zinc-blende GaAs (F-43m), Ir on Ga's site, neutral
functional: DFT (r2SCAN)
remark: rough, as its electronic state depends on the k-points; rough, as its distortion may be an artifact of one k-point
Ir off-site displacement Δr: 0.20 Å